[PBEsol] V2Mo2Al3 [R-3m], (0001) surface, 18.4 Å film: WF = 4.35 eV
[HSE06] Ba₃Pd₂Ga₂(100) surface [Immm], slab thickness = 10.9 Å: computed E_g = 0.00 eV